DFT-r2SCAN run on one H atom captured by and sitting in an O vacancy of amorphous SnO2, charge 0, with H bonded to Sn at 1.77 Å, and 2.55 Å from the nearest O (remark: a learned potential made the glass) finished: net atomic charge of H from Bader analysis = -0.39 e